Simulation summary

clean Mo(110) surface versus an a-SiO$_2$ surface with 4.1 OH groups per nm², initial uptake of MoOCl4 after the inhibitor butylphosphonic acid (100 Pa; a full layer wherever it stays), 10 Pa precursor partial pressure
functional: transition-state theory on rev-vdW-DF2//r²SCAN+rVV10 (no better than guessing on published processes)
remark: this method missed its lab check on sticking probabilities; first steps on ideal surfaces, not a film's selectivity; one patch of a glass that a learned potential made; the limits are for a further step that takes 1 s or no time; the slab has a lower form; this approach missed its lab check on selectivity; uptake on SiO2 is rough
lower limit of log10 of the uptake-rate ratio Mo(110)/SiO$_2$ at 250 °C: -31.8
upper limit of log10(R_Mo(110)/R_SiO$_2$) for uptake at 250 °C: 7.7